First-principles data

- 4H-SiC, Si_{C}–Ti_{Si} center, 4H polytype, charge -1, spin 1/2, on the quasi-cubic site of C and the quasi-cubic site of Si, about Cs symmetry, nucleus: Si with 3 C at 1.88 to 1.89 Å and 1 Si at 2.17 Å, 3.82 Å from the atom with the most spin, mean of 2 alike: DD-PBE0 on HSE06 geometries (remark: the isotropic part lacks core polarization) isotropic part of the ²⁹Si hyperfine tensor -20.6 MHz, silicon-29 dipolar hyperfine coupling constant (A∥ − A_iso)/2 -0.98 MHz